DFT-r2SCAN gives ZrCrAl₆ in P4/mmm, No. 123 a Zr 4d PDOS at EF (states/eV/Zr atom) of 0.70, a Cr 3d PDOS at EF (states/eV/Cr atom) of 0.77 and an Al 3p PDOS at EF (states/eV/Al atom) of 0.15.
r²SCAN+rVV10 predicts that C₅H₆F₆O₂ in P1, No. 1 has a hole mass along the b-axis of 3.6 m₀.
DFT-r2SCAN gives InV₄Se₈ in F4̄3m, No. 216 an In 5s orbital occupancy per atom of 1.0, a VBM-referenced center of mass of the occupied In 5s partial DOS of -6.80 eV, an In 5p orbital occupancy per atom of 1.6, a V 3d orbital occupancy per atom of 3.7, a VBM-referenced center of mass of the occupied V 3d partial DOS of -2.01 eV and a Se 4p orbital occupancy per atom of 4.5.
DFT-r2SCAN predicts that ScRu₂GaC in Cmcm, No. 63 has a spectral reflectance R(λ) at 450 nm of 49 %, a spectral reflectance R(λ) at 550 nm of 54 %, a spectral reflectance R(λ) at 633 nm of 52 % and a spectral reflectance R(λ) at 650 nm of 52 %.
DFT-r2SCAN gives Pt₂NiAl in I4/mmm, No. 139 a real part of the dielectric function at 633 nm of -0.86 and an imaginary relative permittivity (2nk) at 633 nm of 25.
r²SCAN+rVV10 predicts that KTl₂AsCl₆ in R3̄, No. 148 has an electron band mass of 1.40 m₀.
DFT-r2SCAN gives Al₅Si in Cm, No. 8 an optical absorption per unit volume of a small spherical particle in water between 400 and 700 nm of 1.8 μm²/μm³ and an optical absorption per unit volume of a small spherical particle in water between 700 and 1350 nm of 0.52 μm²/μm³.
DFT-r2SCAN predicts that Sr2Ir3PtGe4 in P-4m2 has an ωp of 3.60 eV, an RMS Fermi velocity of 3.85 ×10⁵ m/s, a ρ0 × λ of 17.2 ×10⁻¹⁶ Ω m², a lowest Drude plasma frequency of 2.01 eV, a maximum Drude plasma frequency of 4.18 eV and a ρ × λ (best axis) of 13.3 ×10⁻¹⁶ Ω m².
DFT-r2SCAN predicts that the 99Ru Mössbauer parameters of Mg₃NiRu₂Sn₃ in P6̄2m, No. 189 has a Ru isomer shift relative to Ru metal of -0.65 mm/s, a ruthenium nuclear quadrupole coupling e²Qq of 0.45 mm/s, an electric field gradient (EFG) Vzz at ruthenium nuclei of 5.77 ×10²¹ V/m² and an asymmetry parameter of the electric field gradient at Ru of 0.00.
r²SCAN+rVV10 predicts that C7H5Cl2NO2 in P212121 has an energy separation ΔE to the next valence band of 0.00 eV.
DFT-r2SCAN gives Y₂CoRu₃ in R3̄m, No. 166 an Y 4d orbital occupancy per atom of 2.1, a barycentre of the filled part of the Y 4d band referenced to the Fermi energy of -2.30 eV, a Co 3d orbital occupancy per atom of 7.7, a barycentre of the filled part of the Co 3d band referenced to the Fermi energy of -2.24 eV, a Ru 4d orbital occupancy per atom of 7.3 and a barycentre of the filled part of the Ru 4d band referenced to the Fermi energy of -2.47 eV.
r²SCAN+rVV10 gives Ag₂PdAuCl₈ in P1̄, No. 2 a μ_0M_s of 0.041 T and an electron spin polarisation at εF of -78 %.